At the ωB97M-V//ωB97X-D3(BJ) level, the gas-phase dissociation PCl2(NHtBu)⁻ (in loosely held pieces) → PCl(NHtBu)⁻ + Cl (remark: not checked against measurements) shows a ΔE_diss(0 K) of 3.29 eV. According to ωB97M-V//ωB97X-D3(BJ), the gas-phase dissociation Mo(iPrCp)H2⁻ → MoH2 + iPrCp⁻ (remark: not checked against measurements; a ground state's spin is unsure) has a ΔE_diss(0 K) of 2.91 eV. According to ωB97M-V//ωB97X-D3(BJ), the gas-phase dissociation AsOF3⁻ → AsOF2⁻ + F (remark: not checked against measurements) has a ΔE_diss(0 K) of 2.33 eV. At the ωB97M-V//ωB97X-D3(BJ) level, ZrCl4(OH2)⁻(g) → ZrCl3(OH2)(g) + Cl⁻(g) (remark: not checked against measurements) shows a ΔE_diss(0 K) of 2.66 eV. At the ωB97M-V//ωB97X-D3(BJ) level, the gas-phase fragmentation reaction [CH2FCF2]⁺ → [CH2F]⁺ + CF2 (parent molecule: 1,1,2-trifluoroethyl radical) (remark: not checked against measurements) shows a ΔE_diss(0 K) of 3.09 eV. According to ωB97M-V//ωB97X-D3(BJ), the reaction WBr5⁺(g) → WBr4(g) + Br⁺(g) (remark: not checked against measurements) has a ΔE_diss(0 K) of 4.96 eV. According to ωB97M-V//ωB97X-D3(BJ), gas-phase elimination of atomic oxygen from BrNO⁺ yielding NBr⁺ (remark: not checked against measurements) has a ΔE_diss(0 K) of 6.10 eV. At the ωB97M-V//ωB97X-D3(BJ) level, the gas-phase dissociation MoCl(NMe2)⁻ → MoCl + NMe2⁻ (remark: not checked against measurements; a ground state's spin is unsure) shows a ΔE_diss(0 K) of 3.52 eV. At the ωB97M-V//ωB97X-D3(BJ) level, the gas-phase fragmentation reaction [W(CO)(NH3)]⁺ → [CO]⁺ + W(NH3) (remark: not checked against measurements) shows a ΔE_diss(0 K) of 9.80 eV. According to ωB97M-V//ωB97X-D3(BJ), the gas-phase dissociation Mg(OH)(OtBu)⁻ → Mg(OtBu)⁻ + OH (remark: not checked against measurements) has a ΔE_diss(0 K) of 3.65 eV. At the ωB97M-V//ωB97X-D3(BJ) level, the gas-phase dissociation GaMe2(OH)⁻ → GaMe(OH)⁻ + CH3 (remark: not checked against measurements; the ion is at best metastable) shows a ΔE_diss(0 K) of 1.71 eV. According to ωB97M-V//ωB97X-D3(BJ), the gas-phase dissociation GeCl3(OiPr)⁻ → GeCl3⁻ + OiPr (remark: not checked against measurements) has a ΔE_diss(0 K) of 1.45 eV. At the ωB97M-V//ωB97X-D3(BJ) level, the gas-phase dissociation CoCl(tmeda)⁺ → CoCl⁺ + tmeda (tmeda: tetramethylethylenediamine) (remark: not checked against measurements) shows a ΔE_diss(0 K) of 5.39 eV. At the ωB97M-V//ωB97X-D3(BJ) level, the reaction TiCl2(NH2)⁺(g) → TiCl(NH2)(g) + Cl⁺(g) (remark: not checked against measurements) shows a ΔE_diss(0 K) of 9.50 eV. At the ωB97M-V//ωB97X-D3(BJ) level, the gas-phase dissociation Hf(OEt)3⁺ → Hf(OEt)2 + OEt⁺ (rearranged) (remark: not checked against measurements) shows a ΔE_diss(0 K) of 5.20 eV. According to ωB97M-V//ωB97X-D3(BJ), the gas-phase dissociation YCp⁻ → Y + Cp⁻ (remark: not checked against measurements; an atom's spin-orbit lowering may be too small) has a ΔE_diss(0 K) of 2.59 eV. At the ωB97M-V//ωB97X-D3(BJ) level, the gas-phase dissociation CoO(OH)2⁻ → CoO(OH) + OH⁻ (remark: not checked against measurements; the double hybrid and the other functionals disagree) shows a ΔE_diss(0 K) of 3.69 eV. At the ωB97M-V//ωB97X-D3(BJ) level, the gas-phase dissociation FeCpCl(CO)⁺ → FeCl(CO)⁺ + Cp (remark: not checked against measurements) shows a ΔE_diss(0 K) of 2.99 eV. According to ωB97M-V//ωB97X-D3(BJ), the gas-phase dissociation Mo(NtBu)(OH)⁻ → Mo(NtBu)⁻ + OH (remark: not checked against measurements) has a ΔE_diss(0 K) of 5.20 eV. According to ωB97M-V//ωB97X-D3(BJ), the gas-phase dissociation InMe2(SH)⁻ → InMe2⁻ + SH (remark: not checked against measurements) has a ΔE_diss(0 K) of 2.79 eV. According to ωB97M-V//ωB97X-D3(BJ), the gas-phase dissociation SnMe2(vinyl)⁺ → SnMe2 + C2H3⁺ (remark: not checked against measurements) has a ΔE_diss(0 K) of 4.21 eV. At the ωB97M-V//ωB97X-D3(BJ) level, the gas-phase dissociation Mo(EtCp)⁺ (rearranged) → Mo⁺ + EtCp (remark: not checked against measurements) shows a ΔE_diss(0 K) of 3.68 eV. According to ωB97M-V//ωB97X-D3(BJ), the gas-phase dissociation AlH3(NEtMe2)⁺ → AlH3 + NEtMe2⁺ (remark: not checked against measurements) has a ΔE_diss(0 K) of 0.46 eV. At the ωB97M-V//ωB97X-D3(BJ) level, gas-phase elimination of atomic chlorine from SbCl2⁺ yielding SbCl⁺ (remark: not checked against measurements) shows a ΔE_diss(0 K) of 3.24 eV. At the ωB97M-V//ωB97X-D3(BJ) level, the gas-phase dissociation CoCp(C2H4)⁻ → Co(C2H4)⁻ + Cp (remark: not checked against measurements; a ground state's spin is unsure; spin-contaminated) shows a ΔE_diss(0 K) of 4.09 eV. According to ωB97M-V//ωB97X-D3(BJ), the gas-phase dissociation Ni(CO)3(NMe3)⁺ → Ni(CO)3⁺ + NMe3 (remark: not checked against measurements; far from the other functionals; the double hybrid and the other functionals disagree) has a ΔE_diss(0 K) of 1.70 eV. At the ωB97M-V//ωB97X-D3(BJ) level, gas-phase elimination of atomic bromine from CBrI2⁺ yielding CI2⁺ (remark: not checked against measurements) shows a ΔE_diss(0 K) of 3.04 eV. According to ωB97M-V//ωB97X-D3(BJ), the gas-phase dissociation Ni(CO)2(thf)⁻ (in loosely held pieces) → Ni(CO)2⁻ + THF (thf: tetrahydrofuran) (remark: not checked against measurements; the double hybrid and the other functionals disagree) has a ΔE_diss(0 K) of 0.31 eV. According to ωB97M-V//ωB97X-D3(BJ), the gas-phase dissociation Ru(chd)⁺ → Ru⁺ + chd (chd: 1,3-cyclohexadiene) (remark: not checked against measurements; unsure, as CCSD(T) disagrees; an atom's spin-orbit lowering may be too small) has a ΔE_diss(0 K) of 3.08 eV. At the ωB97M-V//ωB97X-D3(BJ) level, removal of a neutral SH fragment from Y(SH)3⁺ in vacuum to leave Y(SH)2⁺ (remark: not checked against measurements) shows a ΔE_diss(0 K) of 1.50 eV. At the ωB97M-V//ωB97X-D3(BJ) level, the gas-phase fragmentation reaction [AsH2(NCO)]⁺ → [NCO]⁺ + AsH2 (remark: not checked against measurements) shows a ΔE_diss(0 K) of 5.22 eV. According to ωB97M-V//ωB97X-D3(BJ), the gas-phase dissociation HfCl(NMe2)⁺ → HfCl⁺ + NMe2 (remark: not checked against measurements; spin-contaminated) has a ΔE_diss(0 K) of 4.37 eV.